Calculated properties

Task: estimate the PBEsol result for Sc3In2N5 in R-3m (-2.4% biaxial strain in the (0001) plane).
Answer: conduction-band effective mass 0.55 m0